Calculated properties

Calculations on an O atom (bonded to 2 Ga and 1 Zn; 3.24 Å from the defect) at an O vacancy holding two H (charge 0; as two H on metals; the missing O was bonded to 1 Ga and 3 Zn; nearest metals Ga at 1.8 Å, Zn at 2.1 Å, Zn at 2.2 Å, Zn at 3.1 Å and Zn at 3.2 Å) in amorphous Ga-Zn oxide (Ga:Zn = 1:2) with LAK on r2SCAN geometries (remark: such values missed their lab check; a learned potential made the glass; includes a lasting rearrangement of the glass) yield a quadrupole coupling C_Q of ¹⁷O of 5.30 MHz.

With LAK on r2SCAN geometries, we obtain for an O atom (bonded to 2 Ga and 1 Zn at 1.84 to 1.94 Å) in a-Ga-Zn-O (cation ratio Ga:Zn = 1:1) (pristine, quenched model 8) (remark: such values missed their lab check; a learned potential made the glass) a quadrupole coupling C_Q of ¹⁷O of 5.14 MHz.

With r2SCAN+rVV10, we obtain for Se-substituted polar orthorhombic HfO₂ (Pca2_1) with Se on 3.12% of the anion sites (polar–spacer layer exchange pathway, uniform ferroelectric switching in a Hf₃₂O₆₂Se₂ supercell at zero stress) (remark: not checked against measurements) a switching barrier of 97.0 meV per formula unit, an energy of the reversed state relative to the start, with the dopants left in place of 48.6 meV per formula unit and a spontaneous polarization (half the charge switched along c) of 57.6 μC/cm².

With HSE06+D3(BJ)//r2SCAN+rVV10, we obtain for a 6-atom Bi cluster on bare GaAs(110) (lowest form found, unreacted with the surface) (remark: the same calculation in r2SCAN+rVV10 missed its lab check) a binding energy per atom against isolated adatoms (positive if bound) of 0.88 eV, a binding energy per atom against free atoms (positive if bound) of 2.90 eV and an energy to split into adsorbed clusters of 4 and 2 atoms of 1.15 eV.

With rev-vdW-DF2, we obtain for a bilayer of boron phosphide on MoSSe (S-Mo-Se from the bottom) in AbA Bc stacking (stacking order: bottom → top, anions: uppercase, in-plane lattices: strained to match) (remark: not checked against measurements) an electrostatic potential step (vacuum above minus below) of 890.6 mV, an interlayer shear mode of rigid layers of 30.3 cm-1 and an interlayer breathing mode of rigid layers of 58.2 cm-1.

With DD-r2SCAN, we obtain for an In–H defect pair (In_Zn–Hᵢ) in wurtzite zinc(II) oxide in P6₃mc, #186 (overall spin moment 1 μB when the defect charge is +1, 0 μB when it is 0, metastable arrangement when it is 0) (remark: one charge is never the lowest (negative U); the pair isn't bound at some charges; such values missed their lab check) an emission width at 0 K (hole capture at charge 0) of 0.42 eV.

Calculations on an O atom (bonded to 2 In and 2 Ga; to 2 In and 1 Ga without the defect; 2.99 Å from the defect) at an O vacancy holding one H (charge -1; as H on metal; the missing O was bonded to 2 In and 2 Zn; nearest metals In at 1.7 Å, Zn at 1.9 Å, In at 2.1 Å, Zn at 2.4 Å and Ga at 3.4 Å) in non-crystalline InGaZnO₄ formed by cooling at 3 kelvin per picosecond with DFT-r2SCAN (remark: such values missed their lab check; a learned potential made the glass; it may ionize in a larger cell; metals trap two of the electrons, and in HSE06 such forms are almost never as stable as charge +1) yield a quadrupole coupling C_Q of ¹⁷O of -3.57 MHz and a field-gradient asymmetry η of 0.43.

With PW6B95-D3(BJ)//ωB97X-D3(BJ), we obtain for the gas-phase abstraction Co(EtCp)2 + OH → Co(cyclo[C(CH2CH2)CHCHCHCH])(EtCp) + H2O (remark: the same calculation in ωB97M-V missed its lab check on transition metals' reaction enthalpies; a species has a lower, rearranged form) a reaction enthalpy at 298 K of -67.5 kJ/mol.

With PW6B95-D3(BJ)//ωB97X-D3(BJ), we obtain for an intermediate of the gas-phase ligand exchange Rh(acac)(cod) + BCl3 → Rh(cod)Cl + BCl2OC(CH3)(CHC(CH3)(O)) (singlet, with both the old and the new bonds; acac: acetylacetonate, cod: 1,5-cyclooctadiene) (remark: not checked against measurements) an enthalpy at 298 K relative to the separated reactants of -56.8 kJ/mol.

Calculations on the reaction HCl(g) → HCl(surface, split or whole) on hydroxylated m-ZrO₂(001) (7.5 bridging OH/nm²) after adsorption of 0.9 HCl/nm² (surface area of 1.07 nm² per cell) with r2SCAN+rVV10 (remark: not checked against measurements) yield a mean reaction energy (from zero up to this coverage) of -1.59 eV.

With rev-vdW-DF2, we obtain for the reaction MoO₂Br₂(a) + Si(a) → MoO₂Br(a) + SiBr(a) on Mo/Si-terminated (110) tetragonal MoSi₂ a Mo-Br distance in the transition state (breaking bond) of 3.56 Å, a Br-Si distance in the transition state (forming bond) of 2.87 Å, a magnitude of the transition state's imaginary frequency (rigid slab) of 63 cm-1, a net Bader charge on the adsorbate in the transition state of -1.41 e and a zero-point correction to the forward barrier of -0.04 eV.

With PBEsol ΔSCF on r2SCAN+rVV10 geometries, we obtain for an F atom (bonded to Ge of the surface) of reacted SF6 (split into F3S (on Ge), F (on Ge) and 2 × F (on Si)) on bare Si₀.₅Ge₀.₅(100) in the p(2×2) buckled-dimer reconstruction (adsorption density 0.82 nm⁻²) (remark: not checked against measurements; one random arrangement of the alloy; other products may be lower) a core-level F 1s binding-energy shift (relative to F bonded to S in gaseous SF6) of -5.90 eV.